Calculated properties

Q: What does r²SCAN give for a neutral Cu vacancy in Ag2Cu (P4/mmm) (24-atom cell) (remark: doubtful: the cell, or its vacuum, may be too small for this result)?
A: The mean outward shift of the defect site's first shell of neighbours is -0.029 Å and the largest shift of a host atom is 0.051 Å.